First-principles data

DD-PBE0 on HSE06 geometries run on wurtzite GaN (space group P63mc), As on N's site next to Fe on Ga's site, charge +1, spin 2, about C3v symmetry, nucleus: Ga with 4 N at 1.94 to 2.00 Å, 4.66 Å from the atom with the most spin (remark: may be spin-contaminated; the isotropic part lacks core polarization) finished: ⁶⁹Ga isotropic hyperfine coupling = 1.60 MHz, ⁶⁹Ga anisotropic hyperfine parameter b (A∥ = a + 2b) = 0.54 MHz
HSE06 run on β-gallium oxide, technetium replacing gallium, charge +2, spin 1, on the Ga site with 6 O at a mean 2.00 Å, about C1 symmetry, nucleus: Ga with 6 O at 1.91 to 2.16 Å, 3.13 Å from the atom with the most spin (remark: the isotropic part lacks core polarization) finished: ⁶⁹Ga isotropic hyperfine coupling = 44.2 MHz, ⁶⁹Ga anisotropic hyperfine parameter b (A∥ = a + 2b) = 2.07 MHz